When CH2C(C)CH2(a) → CH2C(C)CH(a) + H(a) on the Ru(10-15) facet is calculated with optB88-vdW//rev-vdW-DF2 (remark: not checked against measurements), the reaction energy (each species adsorbed separately) is 0.63 eV.
We ran r²SCAN+rVV10 on the reaction TiCl4 → TiCl3* + Cl* (dissociative adsorption) on Mo(110) surface, no adsorbates or surface termination groups (1.12 nm² cell) (remark: not checked against measurements; the path is probably at a poor site) and found that its reaction energy (from the separated reactants to the product) is -3.61 eV.
When the reaction Si-N + H2 → Si-H + H-N of one molecule with one Si-N bond in amorphous Si3N4 (at one 1.66 Å bond picked for a low transition state and for a low product, with the attacked Si bonded to 4 N, and the leaving N to 2 Si at an angle of 113° to the bond) is calculated with rev-vdW-DF2 on r²SCAN+rVV10 geometries (remark: the same calculation in r2SCAN+rVV10 missed its lab check on reaction energies; a learned potential made the glass; the attacked bond doesn't fully break), the reaction energy (from the free gas and the empty glass, negative if favourable) is -0.24 eV.
We ran ωB97M-V//r²SCAN+rVV10 on the reaction Ru(C5H5)(CO)2* + H2 → RuH(CO)2* + CpH on amorphous SiO2 with 4.1 OH per nm², carrying the product of O-H* + RuCpEt(CO)2 → O-Ru(C5H5)(CO)2* + C2H6 (1.45 nm² cell) (remark: not checked against measurements; one patch of a glass that a learned potential made; other bonds change too; the precursor's own reaction is doubtful; the slab has a lower form) and found that its reaction energy (from the separated reactants to the adsorbed products) is 1.06 eV and its desorption energy of the gaseous product is 0.40 eV.